| Formula | Symmetry | System | Theory | Result |
|---|---|---|---|---|
| C₃H₃N₇O₃ | P1̄ | -0.8% biaxial strain in the (100) plane | HSE06+D3 | maximum first-shell bond length around hydrogen 1.090 Å; strain perpendicular to the (100) plane 0.398 % |
| C₂H₄N₂Se₂ | P2₁/c | at 0.5 GPa | HSE06+D3 | maximum first-shell bond length around hydrogen 1.085 Å; (V − V0)/V0 -4.896 % |